Calculated properties

1. AlGa3Te4 (Pm-3m): r2SCAN cell volume per atom 25.0 A^3/atom